First-principles data

[DFT (r2SCAN)] CoAl in Pm-3m, in biaxial tension in (111), equal strains in the plane, free along its normal (remark: run without spin, though a magnetic state lies lower at the highest stress): mean in-plane true stress (at 24% biaxial strain) = 36.3 GPa
[DFT (r2SCAN)] carborundum (SiC) in F-43m, stretched equally in all directions within (110), thickness unconstrained: mean in-plane true stress (at 12% biaxial strain) = 42.9 GPa, mean in-plane true stress (at 14% biaxial strain) = 45.2 GPa, mean in-plane true stress (at 16% biaxial strain) = 46.4 GPa, mean in-plane true stress (at 18% biaxial strain) = 46.5 GPa, mean in-plane true stress (at 20% biaxial strain) = 45.6 GPa, mean in-plane true stress (at 22% biaxial strain) = 43.8 GPa
[RPBE] gallium(III) antimonide (GaSb) in F-43m, stretched equally in all directions within (100), thickness unconstrained: mean in-plane true stress (at 12% biaxial strain) = 5.36 GPa, mean in-plane true stress (at 14% biaxial strain) = 5.72 GPa, mean in-plane true stress (at 16% biaxial strain) = 5.89 GPa, mean in-plane true stress (at 17% biaxial strain) = 5.94 GPa, mean in-plane true stress (at 18% biaxial strain) = 5.90 GPa, mean in-plane true stress (at 19% biaxial strain) = 5.78 GPa
[DFT (PBEsol)] niobium(III) nitride (NbN) in Fm-3m, stretched equally in all directions within (110), thickness unconstrained (remark: in r2SCAN the structure is unstable, or nearly so, even before it's strained): mean in-plane true stress (at 12% biaxial strain) = 36.5 GPa, mean in-plane true stress (at 14% biaxial strain) = 41.6 GPa, mean in-plane true stress (at 16% biaxial strain) = 46.6 GPa, mean in-plane true stress (at 18% biaxial strain) = 50.7 GPa, mean in-plane true stress (at 20% biaxial strain) = 54.1 GPa, mean in-plane true stress (at 22% biaxial strain) = 56.8 GPa